DFT results

crystal	symmetry	method	result
Sc<sub>3</sub>S<sub>4</sub>	C2/m	DFT-r2SCAN	hyperbolic bandwidth 0.18 eV; CIELAB chroma C*<sub>ab</sub> 12; L* colour parameter 48; CIELAB a* -1; b* value -12; minimum ħω_p over polarizations 0.94 eV
K2AgAu2	Immm	r²SCAN+rVV10	hyperbolic bandwidth 1.41 eV; CIELAB chroma C*<sub>ab</sub> 9; L* colour parameter 70; CIELAB a* 6; b* value -7; minimum ħω_p over polarizations 2.72 eV
TiW7	Im-3m	DFT-r2SCAN	hyperbolic bandwidth 0.00 eV; CIELAB chroma C*<sub>ab</sub> 4; L* colour parameter 80; CIELAB a* 1; b* value 4; minimum ħω_p over polarizations 5.94 eV
Ir<sub>3</sub>Te<sub>8</sub>	P2/m	DFT-r2SCAN	hyperbolic bandwidth 0.00 eV; CIELAB chroma C*<sub>ab</sub> 3; L* colour parameter 73; CIELAB a* 0.00; b* value -3; minimum ħω_p over polarizations 1.83 eV
Y<sub>2</sub>Ge<sub>3</sub>	Fmmm	DFT-r2SCAN	hyperbolic bandwidth 0.00 eV; CIELAB chroma C*<sub>ab</sub> 2; L* colour parameter 75; CIELAB a* 0.00; b* value 2; minimum ħω_p over polarizations 2.29 eV
Li3MgPt4Te4	P-43m	r²SCAN+rVV10	hyperbolic bandwidth 0.00 eV; CIELAB chroma C*<sub>ab</sub> 8; L* colour parameter 57; CIELAB a* 4; b* value 7; minimum ħω_p over polarizations 4.96 eV
FeSi2	P4/mmm	DFT-r2SCAN	hyperbolic bandwidth 0.00 eV; CIELAB chroma C*<sub>ab</sub> 2; L* colour parameter 73; CIELAB a* 0.00; b* value 2; ratio of the second-largest to the largest principal plasma energy 0.85
SnCu<sub>2</sub>Mg	Fm-3m	DFT-r2SCAN	hyperbolic bandwidth 0.00 eV; CIELAB chroma C*<sub>ab</sub> 3; L* colour parameter 89; CIELAB a* -3; b* value -1; minimum ħω_p over polarizations 5.84 eV
GaAgMg	Pnma	DFT-r2SCAN	hyperbolic bandwidth 0.00 eV; CIELAB chroma C*<sub>ab</sub> 5; L* colour parameter 85; CIELAB a* 1; b* value -5; minimum ħω_p over polarizations 4.85 eV
IrLaCa<sub>2</sub>	Pnma	DFT-r2SCAN	hyperbolic bandwidth 0.00 eV; CIELAB chroma C*<sub>ab</sub> 4; L* colour parameter 76; CIELAB a* 1; b* value 3; minimum ħω_p over polarizations 1.55 eV
Al<sub>9</sub>Ga<sub>6</sub>Mg<sub>3</sub>Sc<sub>2</sub>	R-3m	DFT-r2SCAN	hyperbolic bandwidth 0.00 eV; CIELAB chroma C*<sub>ab</sub> 1; L* colour parameter 89; CIELAB a* 1; b* value -1; minimum ħω_p over polarizations 4.40 eV
Al2Zr5N8	P-3m1	DFT-r2SCAN	hyperbolic bandwidth 0.69 eV; CIELAB chroma C*<sub>ab</sub> 20; L* colour parameter 60; CIELAB a* 12; b* value 16; minimum ħω_p over polarizations 0.11 eV